First-principles data

| Crystal | Symmetry | Case | Theory | Result |
|---|---|---|---|---|
| ordered LiCl₀.₅Br₀.₅ | R3̄m | - | LDA | ρ 3.154 g/cm^3; avg. NN distance rNN 2.549 angstrom; lattice parameter a 3.640 angstrom; cell length c 17.79 angstrom; ⟨dNN⟩ (Li site, 6-fold coordination) 2.573 angstrom |
| Pd₂Mn | Pnma | under biaxial strain of -2% in the (001) plane | PBEsol | theoretical band gap Eg 0.00 eV |